Simulation summary

At the r2SCAN ΔSCF on r2SCAN+rVV10 geometries level, a Si atom (in ClH2Si; bonded to 2 H and Cl, and to N of the surface) of reacted SiH2Cl2 (split into ClH4NSi (with NH2 from the slab, with no bond to the surface) and Cl (on Si)) on NH2/H-terminated Si(100)-(2×1) (one of each per dimer, all NH2 on the same side of the dimer row) (coverage 0.85 per nm²) (remark: its lab check passed, but had no case like this; other products may be lower) shows a core-level Si 2p3/2 binding energy (from the vacuum level of the adsorbate-free surface, calibrated to one measured line) of 106.16 eV, a core-level Si 2p3/2 binding-energy shift (relative to the substrate's own line) of 2.92 eV, an initial-state part of the Si 2p3/2 shift (relative to the substrate's own line) of 0.70 eV and a final-state (screening) part of the Si 2p3/2 shift (relative to the substrate's own line) of 2.22 eV.
At the r2SCAN ΔSCF on r2SCAN+rVV10 geometries level, a surface Si atom (bonded to O and 2 C, and to O of the adsorbate; 1.3 Å below the adsorbate-free surface's top heavy atom) beside reacted N2O (turned into CH3N2O (with CH3 from the slab, on Si)) on α-cristobalite SiO2(101) with 2.4 OSiMe3 and 2.4 OH per nm² (coverage 0.61 per nm²) (remark: its lab check passed, but had no case like this; one of several forms of this termination; other products may be lower) shows a core-level Si 2p3/2 binding energy (from the vacuum level of the adsorbate-free surface, calibrated to one measured line) of 106.46 eV, a core-level Si 2p3/2 binding-energy shift (relative to the substrate's own line) of -1.39 eV, an initial-state part of the Si 2p3/2 shift (relative to the substrate's own line) of -1.13 eV and a final-state (screening) part of the Si 2p3/2 shift (relative to the substrate's own line) of -0.26 eV.
According to r2SCAN ΔSCF on r2SCAN+rVV10 geometries, a surface Si atom (bonded to 4 Ni and Si, and to N of the adsorbate; level with the adsorbate-free surface's top heavy atom) beside intact adsorbed N2O on bare NiSi(010), in the setting Pnma, whose b is the shortest axis (coverage 0.89 per nm²) (remark: its lab check passed, but had no case like this; the thin slab distorts; the surface is metastable, as it has a lower form; at best metastable, as a reacted form is lower; a bond of the surface opens) has a core-level Si 2p3/2 binding energy (from the Fermi level, calibrated to one measured line) of 99.56 eV, a core-level Si 2p3/2 binding-energy shift (relative to the substrate's own line) of -0.01 eV, an initial-state part of the Si 2p3/2 shift (relative to the substrate's own line) of -0.04 eV and a final-state (screening) part of the Si 2p3/2 shift (relative to the substrate's own line) of 0.03 eV.
According to RPBE ΔSCF on r2SCAN+rVV10 geometries, a Si atom (in SiH; bonded to H, and to O and 3 Ru of the surface; one of 2 alike) of reacted Si2H6 (split into 2 × SiH2 (on O and Ru) and 2 × H (on Ru)) on 0.25 ML O(hcp)/Ru(0001)-(2×2) (coverage 0.99 per nm²) (remark: its lab check passed, but had no case like this; other products may be lower) has a core-level Si 2p3/2 binding energy (from the Fermi level, calibrated to one measured line) of 100.69 eV.
At the r2SCAN ΔSCF on r2SCAN+rVV10 geometries level, a Si atom (in C5H16NSi2; bonded to N and 3 C) of reacted SiMe3(NHSiMe3) (split into C5H16NSi2 (on W) and CH3 (on W)) on bare (110)-oriented tungsten surface (coverage 0.88 per nm²) (remark: its lab check passed, but had no case like this; other products may be lower) shows a core-level Si 2p3/2 binding energy (from the Fermi level, calibrated to one measured line) of 101.05 eV.
At the PBEsol ΔSCF on r2SCAN+rVV10 geometries level, a surface Si atom (bonded to O and 3 N; 3.4 Å below the surface's top heavy atom; one of 3 alike) of amorphous Si2N2O with 1.7 NH2, 3.4 OH and 3.4 NH per nm² (remark: its lab check passed, but had no case like this; one small patch, and a learned potential made the glass; the surface is metastable, as it has a lower form) shows a core-level Si 2p3/2 binding energy (from the vacuum level, calibrated to one measured line) of 106.36 eV and a core-level Si 2p3/2 binding-energy shift (relative to the substrate's own line) of -0.10 eV.
According to r2SCAN ΔSCF on r2SCAN+rVV10 geometries, a Si atom (bonded to H and 3 N) of intact adsorbed SiH(NMe2)3 on Si-terminated bare CoSi2(111) surface (outermost trilayer Si-Co-Si) (coverage 0.91 per nm²) (remark: its lab check passed, but had no case like this; at best metastable, as a reacted form is lower; the hole is probably overscreened in this small cell) has a core-level Si 2p3/2 binding energy (from the Fermi level, calibrated to one measured line) of 102.41 eV, a core-level Si 2p3/2 binding-energy shift (relative to the substrate's own line) of 3.02 eV and a final-state (screening) part of the Si 2p3/2 shift (relative to the substrate's own line) of 1.29 eV.
According to PBEsol ΔSCF on r2SCAN+rVV10 geometries, a surface Si atom (bonded to 2 Si and 4 Ti; 0.1 Å below the surface's top heavy atom; one of 16 alike) of clean (001) face of TiSi2 in the C54 structure (remark: its lab check passed, but had no case like this; the thin slab distorts; the surface is metastable, as it has a lower form) has a core-level Si 2p3/2 binding energy (from the Fermi level, calibrated to one measured line) of 99.27 eV and a core-level Si 2p3/2 binding-energy shift (relative to the substrate's own line) of 0.11 eV.
At the r2SCAN ΔSCF on r2SCAN+rVV10 geometries level, a surface Si atom (bonded to 3 Ge, and to S of the adsorbate; 0.5 Å below the adsorbate-free surface's top heavy atom) beside reacted H2S (split into SH (on Si) and H (on Ge)) on (100)-oriented Si0.5Ge0.5 with a bare surface (tilted dimers, p(2×2) superstructure) (coverage 0.82 per nm²) (remark: its lab check passed, but had no case like this; one random arrangement of the alloy; other products may be lower) shows a core-level Si 2p3/2 binding energy (from the vacuum level of the adsorbate-free surface, calibrated to one measured line) of 104.67 eV, a core-level Si 2p3/2 binding-energy shift (relative to the substrate's own line) of 0.46 eV, an initial-state part of the Si 2p3/2 shift (relative to the substrate's own line) of 0.30 eV and a final-state (screening) part of the Si 2p3/2 shift (relative to the substrate's own line) of 0.16 eV.
At the PBEsol ΔSCF on r2SCAN+rVV10 geometries level, a surface Si atom (bonded to 3 N, and to F of the adsorbate; 1.5 Å below the adsorbate-free surface's top heavy atom) beside reacted MoF6 (split into F5H2MoN (with NH2 from the slab, with no bond to the surface) and F (on Si)) on (0001) face of beta-Si3N4 bearing 6.0 NH2 and 6.0 NH species per square nanometre (coverage 0.67 per nm²) (remark: its lab check passed, but had no case like this; other products may be lower) shows a core-level Si 2p3/2 binding energy (from the vacuum level of the adsorbate-free surface, calibrated to one measured line) of 105.13 eV and a core-level Si 2p3/2 binding-energy shift (relative to the substrate's own line) of 0.58 eV.
According to r2SCAN ΔSCF on r2SCAN+rVV10 geometries, a Si atom (in C4H13N2Si; bonded to H and 2 N, and to O of the surface) of the adsorbed product of the step O-H* + SiH(NMe2)3 → O-SiH(NMe2)2* + HNMe2 on hydroxylated α-Al2O3(0001), with 15.3 bridging OH per nm² (coverage 0.73 per nm²) (remark: its lab check passed, but had no case like this; the product may have lower forms) has a core-level Si 2p3/2 binding energy (from the vacuum level of the adsorbate-free surface, calibrated to one measured line) of 105.76 eV.
According to HSE06 ΔSCF on r2SCAN+rVV10 geometries, a Si atom (bonded to O and 3 C) of intact adsorbed SiMe3(OMe) on amorphous HfO2 with 6.7 OH groups/nm² (coverage 0.84 per nm²) (remark: its lab check passed, but had no case like this; one small patch, and a learned potential made the glass) has a core-level Si 2p3/2 binding energy (from the vacuum level of the adsorbate-free surface, calibrated to one measured line) of 105.94 eV.
According to PBEsol ΔSCF on r2SCAN+rVV10 geometries, a surface Si atom (bonded to 3 C, and to Hf of the adsorbate; 0.2 Å above the adsorbate-free surface's top heavy atom) beside the adsorbed product of the step Si-H* + Hf(NMe2)4 → Si-Hf(NMe2)3* + HNMe2 on 4H-SiC(0001) slab with one H atom bonded to each top-layer Si atom (coverage 1.02 per nm²) (remark: its lab check passed, but had no case like this; the product may have lower forms) has a core-level Si 2p3/2 binding energy (from the vacuum level of the adsorbate-free surface, calibrated to one measured line) of 104.82 eV and a core-level Si 2p3/2 binding-energy shift (relative to the substrate's own line) of -0.76 eV.
At the RPBE ΔSCF on r2SCAN+rVV10 geometries level, a Si atom (bonded to 4 Cl) of intact adsorbed SiCl4 on bare RuAl(110) (coverage 1.00 per nm²) (remark: its lab check passed, but had no case like this; at best metastable, as a reacted form is lower) shows a core-level Si 2p3/2 binding energy (from the Fermi level, calibrated to one measured line) of 103.17 eV.